DFT results

[DFT-PBEsol] Sr2Ga2I [R-3m]: electrical resistivity of a square nanowire 8 nm wide at room temperature = 103.4 micro-ohm cm
[DFT-PBEsol] PtCuInSn [P3m1]: electrical resistivity of a square nanowire 8 nm wide at room temperature = 17.6 micro-ohm cm
[DFT-PBEsol] K2Cd2SnP [P4mm]: electrical resistivity of a square nanowire 8 nm wide at room temperature = 27.5 micro-ohm cm
[DFT-PBEsol] LiPt2Cu [R-3m]: electrical resistivity of a square nanowire 8 nm wide at room temperature = 7.6 micro-ohm cm
[DFT-PBEsol] ThRh2Ge2 [I4/mmm]: electrical resistivity of a square nanowire 8 nm wide at room temperature = 26.7 micro-ohm cm
[DFT-PBEsol] FeSi-type ReSi: electrical resistivity of a square nanowire 8 nm wide at room temperature = 77.0 micro-ohm cm
[DFT-PBEsol] Ac2Al2I [P63/mmc]: electrical resistivity of a square nanowire 8 nm wide at room temperature = 41.0 micro-ohm cm
[DFT-PBEsol] Ni3SnBiS2 [R-3m]: electrical resistivity of a square nanowire 8 nm wide at room temperature = 37.3 micro-ohm cm